DFT results

Ba2NiPdO6 (space group P-3m1) / DFT (r2SCAN) / enthalpy of formation -1.80 eV/atom
CdZnSi2Sb2P2 (space group C2) / DFT (PBEsol) / me* 0.13 m₀